First-principles data

| Crystal | Space group | Functional | Result |
|---|---|---|---|
| Sr2La3NpN6 | C2/m | r2SCAN shifted to the HSE06 gap | 589 nm refractive index along an indicatrix axis inclined at 33° to a 2.32; refractive index n_b at 589 nm 2.85; refractive index at 589 nm at 53° to the c axis 2.98 |
| CaMnO2 | P21/m | r2SCAN+U shifted to the HSE06 gap | refractive index along a* (λ = 589 nm) 1.98; refractive index at 589 nm at 4° to the c axis 1.98; n (λ = 589 nm, E at 4° to b) 1.99 |